{"formula": "TiNb4Cu", "sg": "P4/nmm", "xc": "r2SCAN meta-GGA", "formation enthalpy [eV atom⁻¹]": 0.0}
{"formula": "P₂SeY₃", "sg": "Immm, #71", "xc": "r2SCAN meta-GGA", "formation enthalpy [eV atom⁻¹]": -2.0}